{"formula": "Mo(NH)(PF3)3* dissociation to Mo(PF3)3* + NH* on β-Mo2N(001) (Mo/N termination)", "xc": "rev-vdW-DF2", "Mo-N distance in the transition state (breaking bond) [Å]": 2.72, "magnitude of the transition state's imaginary frequency (rigid slab) [cm-1]": 216, "net Bader charge on the adsorbate in the transition state [e]": -1.35, "zero-point correction to the forward barrier [eV]": -0.05}